Computed values

SevenNet-l3i5 (machine-learned potential) gives Fe₃Co₂Pt intermetallic (space group P3̄m1, No. 164) an elastic constant C44 of 7.21 GPa, a Poisson's ratio (Hill average) of 0.416, a longitudinal speed of sound in a polycrystal of 5.110 km/s, a transverse speed of sound in a polycrystal of 1.941 km/s and an elastic Debye temperature of 285.3 K.
DFT-r2SCAN gives a neutral vanadium monovacancy (v_V) (site 3 of 4) in V₁₅Al intermetallic (space group Pm3̄m, No. 221) (32-atom supercell) a density of states within about 0.4 eV of the Fermi level of 1.328 states/eV per atom.
HSE03 gives Cd replacing Pd (Cd_Pd) (next to 7 Au, 3 Cu and 2 Pd) in Pd₂Au₂Cu intermetallic (space group C2/m, No. 12) (doped with 25% cadmium) a density of states within about 0.4 eV of the Fermi level of 0.278 states/eV per atom.
DFT-r2SCAN gives Ti5Mo3 (space group Pmm2) a density of states within about 0.4 eV of the Fermi level of 1.342 states/eV per atom.
r2SCAN+D3(BJ) predicts that a sheet of YHSe2 (space group P21/m) (2 layers) has a cleavage energy of 0.28 J/m².
DFT-PBEsol predicts that La₂AgSi₂ (lanthanum silver silicide) (space group C2/m, No. 12) has an energy of formation of -0.65 eV per atom.
DFT-PBEsol predicts that a (010) slab of Pt₂NiCuAl₆ intermetallic (space group Cm, No. 8) (8.3 Å thick film) has a surface energy of 1.58 J/m².
DFT (LDA) predicts that the (010) Ge2 S1 Te1 surface (space group P2₁/m, No. 11) (4.0 Å thick film) (remark: doubtful: it includes the strain energy of another functional's geometry) has a surface energy of 0.33 J/m².
DD-r2SCANH predicts that Pd substituting for Ge in ZnGeO3 (space group Pnma) (1 in 8) has a calculated widest gap near the Fermi level of 4.317 eV and a calculated gap between filled and empty levels of 4.317 eV.
PET-OMat-S (machine-learned potential) predicts that the (110) surface of rock-salt SnAs (space group Fm-3m) (16.2 Å film) has a surface energy of 0.39 J/m².
r2SCAN+D3(BJ) gives neutral O in an interstitial position (Oᵢ) in VMoIr₆ intermetallic (space group P6̄m2, No. 187) (24-atom supercell) a density of states within about 0.4 eV of the Fermi level of 0.499 states/eV per atom.
DFT-HSE06 gives a (101̄0) slab of Sc₃Cu₄Si₂ (scandium copper silicide) (space group P6̄2m, No. 189) (16.4 Å thick film) a calculated band gap of 0.00 eV.
DFT-HSE06 predicts that the (110) surface of GaGe2Sb (space group I-42d) (8.4 Å film) has a work function of 4.40 eV.
mBEEF predicts that Ti2Ga (space group Cmcm) has a density of states within about 0.2 eV of the Fermi level of 0.896 states/eV per atom.
LMBJ gives Ga substituting for Sn in Zr3SnO8 (space group P-43m) (1 in 4) a calculated widest gap near the Fermi level of 5.029 eV and a calculated gap between filled and empty levels of 0.000 eV.
DFT-PBEsol predicts that C substituting for N (site 4 of 4) in In2Ga3AlN6 (space group R3) (1 in 12) (remark: doubtful: the moment doesn't fit the electron count, so bands are partly filled on this k-mesh) has a net spin moment of the cell of 0.822 μB and a largest spin moment on one atom of 0.178 μB.
BEEF-vdW predicts that V2CrCo (space group P4/mmm) has a density of states within about 0.4 eV of the Fermi level of 0.985 states/eV per atom, a spin polarisation near the Fermi level of 26.81 % and a largest spin moment on one atom of 0.943 μB.
DFT-HSE06 gives the (111) surface of Rh3Sn (space group Pm-3m) (4.5 Å film) a calculated band gap of 0.00 eV.
mBEEF predicts that a (112̄0) slab of ScAl₂ intermetallic (space group P6/mmm, No. 191) (11.1 Å thick film) (remark: doubtful) has a density of states within about 0.2 eV of the Fermi level of 0.500 states/eV per atom.
DFT-PBEsol gives RbCuO₂ (rubidium copper oxide) (space group Cmcm, No. 63) an energy of formation of -1.03 eV per atom.
SCAN+rVV10 predicts that As3 Ga4 N1 (space group Amm2, No. 38) has a density of states within about 0.4 eV of the Fermi level of 0.121 states/eV per atom.
DFT-HSE06 predicts that the (112̄0) In1 N2 Sb1 Ti4 surface (space group P6̄m2, No. 187) (7.9 Å thick film) has a calculated band gap of 0.00 eV.
DD-r2SCANH predicts that Au1 La2 Li1 O2 Te2 (space group P4̄m2, No. 115) has a calculated widest gap near the Fermi level of 2.247 eV and a calculated gap between filled and empty levels of 2.247 eV.
DFT-PBEsol gives the (010) surface of Cs2AgCl7 (space group I4/mmm) (3.8 Å film) an ionization potential of 6.29 eV.
DFT-HSE06 gives a (112̄0) slab of SrAu₃ intermetallic (space group R3̄m, No. 166) (11.7 Å thick film) a calculated band gap of 0.00 eV.
r2SCAN+D3(BJ)-ATM gives N replacing O (N_O) (site 1 of 5) in CdZn₇O₈ (cadmium zinc oxide) (space group Pmm2, No. 25) (1 of 16 replaced) a net spin moment of the cell of 1 μB and a largest spin moment on one atom of 0.432 μB.
DFT-HSE06 gives C1 Hf3 N2 Nb1 (space group I4mm, No. 107) a calculated band gap of 0.00 eV.
MACE-MPA-0 (machine-learned potential) gives the (112̄0) ε-In₂S₃ surface (9.9 Å thick film) a surface energy of 0.40 J/m².
DFT-HSE06 gives Ba2GeAs2 (space group P21/c) a calculated band gap of 0.95 eV.
DFT-HSE06 predicts that a (0001)-cut slab of Au₈AgZn₆ intermetallic (~11 Å thick, indexed on the ordered crystal's axes) has a calculated band gap of 0.00 eV.
DFT-r2SCAN predicts that a neutral Al monovacancy (V_Al) (6-fold site) in La₃NiAl₅ intermetallic (space group P31m, No. 157) (27-site supercell, all Δμ = 0 relative to the elemental phases) has a defect formation energy of 1.76 eV.
DFT-PBEsol gives a (101) slab of CaFe₂Si₂ (calcium iron silicide) (space group I4/mmm, No. 139) (10.8 Å thick film) a net moment of 0.33 μB per atom.